DFT results

formula  space group  theory  remark  energy of mixing from MoCrAs4 and MoCrP4 in the Cm structure [meV/atom]
CrMoAsP$_{3}$  No. 8  LDA  doubtful: it includes the strain energy of another functional's geometry  38.10